DFT (r2SCAN) predicts that Hf2Ni2Sn in Cmmm has an interband ε2 (0.5 eV) of 44, an interband ε2 (0.75 eV) of 35, an interband ε2 (1 eV) of 35, an interband ε2 (1.25 eV) of 22, an interband ε2 (1.5 eV) of 15 and an interband ε2 (2 eV) of 14.

DFT (r2SCAN) predicts that Hf2ZrNi4Ge4 in Immm has an interband ε2 (0.5 eV) of 46, an interband ε2 (0.75 eV) of 32, an interband ε2 (1 eV) of 29, an interband ε2 (1.25 eV) of 29, an interband ε2 (1.5 eV) of 25 and an interband ε2 (2 eV) of 20.

DFT (r2SCAN) predicts that La4B3C4 in P2/m has an interband ε2 (3 eV) of 5.4 and an interband ε2 (5 eV) of 7.0.

DFT (r2SCAN) gives Er6Cu16Al7 in Fm-3m an interband ε2 (0.5 eV) of 120, an interband ε2 (0.75 eV) of 78, an interband ε2 (1 eV) of 55, an interband ε2 (1.25 eV) of 38, an interband ε2 (1.5 eV) of 24 and an interband ε2 (2 eV) of 14.

DFT (r2SCAN) predicts that Pd3Pt2Zn2 in C2/m has an interband ε2 (3 eV) of 11 and an interband ε2 (5 eV) of 5.6.

DFT (r2SCAN) predicts that CoPd8 in I4/mmm has an interband ε2 (0.5 eV) of 77, an interband ε2 (0.75 eV) of 58, an interband ε2 (1 eV) of 44, an interband ε2 (1.25 eV) of 37, an interband ε2 (1.5 eV) of 31 and an interband ε2 (2 eV) of 21.

DFT (r2SCAN) gives Mg4Pd5Pt4 in I4/m an interband ε2 (0.5 eV) of 85, an interband ε2 (0.75 eV) of 62, an interband ε2 (1 eV) of 50, an interband ε2 (1.25 eV) of 36, an interband ε2 (1.5 eV) of 29 and an interband ε2 (2 eV) of 20.

DFT (r2SCAN) predicts that Sc2MgRh4In in R-3m has an interband ε2 (0.5 eV) of 64, an interband ε2 (0.75 eV) of 39, an interband ε2 (1 eV) of 43, an interband ε2 (1.25 eV) of 38, an interband ε2 (1.5 eV) of 23 and an interband ε2 (2 eV) of 11.

DFT (r2SCAN) gives DyAlGe in Cmcm an interband ε2 (0.5 eV) of 21, an interband ε2 (0.75 eV) of 21, an interband ε2 (1 eV) of 29, an interband ε2 (1.25 eV) of 25, an interband ε2 (1.5 eV) of 22 and an interband ε2 (2 eV) of 23.

DFT (r2SCAN) predicts that Y3Zn4Al2 in C2/m has an interband ε2 (0.5 eV) of 57, an interband ε2 (0.75 eV) of 31, an interband ε2 (1 eV) of 23, an interband ε2 (1.25 eV) of 27, an interband ε2 (1.5 eV) of 19 and an interband ε2 (2 eV) of 10.

r2SCAN+rVV10 gives Tl3AsPo3 in R3m an interband ε2 (0.5 eV) of 3.7, an interband ε2 (0.75 eV) of 5.9, an interband ε2 (1 eV) of 8.9, an interband ε2 (1.25 eV) of 9.9, an interband ε2 (1.5 eV) of 15 and an interband ε2 (2 eV) of 17.

DFT (r2SCAN) gives HfTi2C in Cmmm an interband ε2 (3 eV) of 9.0 and an interband ε2 (5 eV) of 11.

DFT (r2SCAN) gives Y4AgGa3 in P4/mmm an interband ε2 (0.5 eV) of 26, an interband ε2 (0.75 eV) of 22, an interband ε2 (1 eV) of 23, an interband ε2 (1.25 eV) of 36, an interband ε2 (1.5 eV) of 34 and an interband ε2 (2 eV) of 22.

DFT (r2SCAN) gives BaPd2Zn2 in I4/mmm an interband ε2 (0.5 eV) of 42, an interband ε2 (0.75 eV) of 36, an interband ε2 (1 eV) of 24, an interband ε2 (1.25 eV) of 19, an interband ε2 (1.5 eV) of 17 and an interband ε2 (2 eV) of 16.

DFT (r2SCAN) gives Y3Pd3In2Sn in Amm2 an interband ε2 (3 eV) of 14 and an interband ε2 (5 eV) of 6.7.

DFT (r2SCAN) gives ZrTaV2Ge2 in P4mm an interband ε2 (0.5 eV) of 56, an interband ε2 (0.75 eV) of 54, an interband ε2 (1 eV) of 34, an interband ε2 (1.25 eV) of 31, an interband ε2 (1.5 eV) of 27 and an interband ε2 (2 eV) of 24.